DFT results

CoAgCu3 (R3m, no. 160) / TASK / average DOS within approximately ±0.2 eV of the Fermi level: 0.407 states/eV per atom / spin polarization near EF: -36.53 % / largest single-site spin moment (m_max): 2.014 Bohr magnetons
WGaS4 (C2/m) / HSE12s / volume: 19.2 Å³ per atom